We ran r²SCAN on HSE06 geometries on a vacancy on the N sublattice neighboring Si-site Ge (V_N–Ge_Si) in β-trisilicon tetranitride (charge -2, spin 1/2, on the N site with 3 Si at a mean 1.74 Å, about Cs symmetry, nucleus: N with 3 Si at 1.71 to 1.78 Å, 3.78 Å from the atom with the most spin, mean of 2 alike) (remark: in a test radical the isotropic part was over 25% off the all-electron value) and found that its ¹⁴N isotropic hyperfine coupling constant is 15.4 MHz and its ¹⁴N anisotropic hyperfine constant b (A∥ = a + 2b) is 1.58 MHz.